Simulation summary

crystal	symmetry	functional	result
Ba<sub>2</sub>AgZn<sub>4</sub>Si<sub>3</sub>	#115	r2SCAN meta-GGA	Fermi-level DOS projected onto Ba 5d orbitals (per eV per Ba atom) 0.56; Fermi-level DOS projected onto Ag 4d orbitals (per eV per Ag atom) 0.027; Fermi-level DOS projected onto Zn 3d orbitals (per eV per Zn atom) 0.008; Fermi-level DOS projected onto Si 3p orbitals (per eV per Si atom) 0.25
La4PtAgAu2	R-3m	r2SCAN meta-GGA	Fermi-level DOS projected onto La 5d orbitals (per eV per La atom) 1.08; Fermi-level DOS projected onto La 4f orbitals (per eV per La atom) 0.14; Fermi-level DOS projected onto Pt 5d orbitals (per eV per Pt atom) 0.20; Fermi-level DOS projected onto Ag 4d orbitals (per eV per Ag atom) 0.074; Fermi-level DOS projected onto Au 5d orbitals (per eV per Au atom) 0.094
ZrRhIrIn	F-43m	r2SCAN meta-GGA	Fermi-level DOS projected onto Zr 4d orbitals (per eV per Zr atom) 0.45; Fermi-level DOS projected onto Rh 4d orbitals (per eV per Rh atom) 1.09; Fermi-level DOS projected onto Ir 5d orbitals (per eV per Ir atom) 0.67; Fermi-level DOS projected onto In 5s orbitals (per eV per In atom) 0.035; Fermi-level DOS projected onto In 5p orbitals (per eV per In atom) 0.28
Sc<sub>5</sub>NiCu<sub>4</sub>	#123	r2SCAN meta-GGA	Fermi-level DOS projected onto Sc 3d orbitals (per eV per Sc atom) 0.71; Fermi-level DOS projected onto Ni 3d orbitals (per eV per Ni atom) 0.42; Fermi-level DOS projected onto Cu 3d orbitals (per eV per Cu atom) 0.10